Calculations on WMoPt2 (I4/mmm) (on the lattice of WMoRh2) with LDA (VWN)+SOC yield a D(E) averaged from about 0.2 eV below to about 0.2 eV above E_F of 0.913 states/eV per atom and a ⟨v_F⟩ of 3.501 10⁵ m/s.

With r2SCAN, we obtain for Zr4C2SSe (P-6m2) a D(E) averaged from about 0.2 eV below to about 0.2 eV above E_F of 0.205 states/eV per atom.

With HSE06, we obtain for MnFeZn4 (P4/mmm) a D(E) averaged from about 0.2 eV below to about 0.2 eV above E_F of 0.262 states/eV per atom, a spin polarization near E_F of -22.07 %, a shear modulus (VRH average) of 54.98 GPa, a Hill Young's modulus E_H of 136.7 GPa, an elastic stiffness coefficient c11 of 203.4 GPa and an elastic stiffness coefficient c12 of 14.10 GPa.

Calculations on Ba2CuO3 (Immm) (-1.5% biaxial strain in the (001) plane) with r2SCAN yield a D(E) averaged from about 0.2 eV below to about 0.2 eV above E_F of 0.115 states/eV per atom, an elastic strain energy of 3.868 meV/atom and a half-trace of the in-plane stress tensor (compression negative) of -2.509 GPa.

Calculations on BaZn2SiGe (Imm2) (lattice fixed to that of BaZn2AlGe) with r2SCAN yield a D(E) averaged from about 0.2 eV below to about 0.2 eV above E_F of 0.219 states/eV per atom, a direction-averaged ω_p of 2.706 eV and a (ρλ)_avg over directions of 46.47 10⁻¹⁶ Ω m².

Calculations on Ag2Ga2S3Se (R3m) with optB88-vdW yield a D(E) averaged from about 0.2 eV below to about 0.2 eV above E_F of 0.402 states/eV per atom.

Calculations on WIr2 (Cmcm) (lattice fixed to that of WNi2) with LDA yield a D(E) averaged from about 0.2 eV below to about 0.2 eV above E_F of 0.531 states/eV per atom.

With HSE06, we obtain for TiNb3B4 (Cm) a D(E) averaged from about 0.2 eV below to about 0.2 eV above E_F of 0.190 states/eV per atom.

Calculations on Nb2Pb (I4/mmm) with r2SCAN yield a D(E) averaged from about 0.2 eV below to about 0.2 eV above E_F of 0.410 states/eV per atom and a ⟨v_F⟩ of 4.515 10⁵ m/s.

With r²SCAN+SOC, we obtain for Sr2PtZn (Amm2) a D(E) averaged from about 0.2 eV below to about 0.2 eV above E_F of 0.552 states/eV per atom and a ⟨v_F⟩ of 4.427 10⁵ m/s.

With r2SCAN, we obtain for Ru2IrNi (Pmm2) a D(E) averaged from about 0.2 eV below to about 0.2 eV above E_F of 1.124 states/eV per atom, a ⟨v_F⟩ of 3.646 10⁵ m/s, a direction-averaged ω_p of 6.354 eV and a (ρλ)_avg over directions of 5.702 10⁻¹⁶ Ω m².

Calculations on L12 Ag3Mg (Pm-3m) with HSE06 yield a D(E) averaged from about 0.2 eV below to about 0.2 eV above E_F of 0.289 states/eV per atom.

Calculations on BaPt3P (P4mm) with vdW-DF2 (remark: doubtful: it relaxed to a cell whose proportions differ from the given one's by over 8%) yield a D(E) averaged from about 0.2 eV below to about 0.2 eV above E_F of 0.578 states/eV per atom.

Calculations on Ca2NiPtN (P4/mmm) with PBEsol yield a D(E) averaged from about 0.2 eV below to about 0.2 eV above E_F of 0.409 states/eV per atom, a shear modulus (VRH average) of 50.66 GPa, a Hill Young's modulus E_H of 129.2 GPa, an elastic stiffness coefficient c11 of 155.6 GPa, an elastic stiffness coefficient c12 of 37.79 GPa and an elastic stiffness coefficient c13 of 50.71 GPa.

With vdW-DF, we obtain for CuPtAl2 (Cmmm) a D(E) averaged from about 0.2 eV below to about 0.2 eV above E_F of 0.242 states/eV per atom.

Calculations on gamma-TiAl (P4/mmm) (+3.6% shear deformation between [001] and [110]) with WC yield a D(E) averaged from about 0.2 eV below to about 0.2 eV above E_F of 0.914 states/eV per atom, a ⟨v_F⟩ of 3.640 10⁵ m/s, an elastic strain energy of 7.628 meV/atom and a shear stress component of 4.297 GPa.